Simulation summary

* PrFe₄B₄(110) surface (P4₂/n): r²SCAN surface formation energy 2.07 J m-2
* Ca₂Cu₇Al₃(103) surface (P2/m): r²SCAN surface formation energy 1.32 J m-2